At the DFT-PBEsol level, Au2 In1 Ni1 in I4/mmm (remark: without LO-TO splitting) shows a highest Γ-point phonon frequency of 175 1/cm. According to DFT-PBEsol, F6 Li1 Ti1 Tl1 in P312 ((0001) plane strained biaxially by +3%, remaining dimensions unchanged) has an E(ε) − E(0) of 4.111 meV per atom and an average in-plane stress (tensile positive) of 1.933 GPa.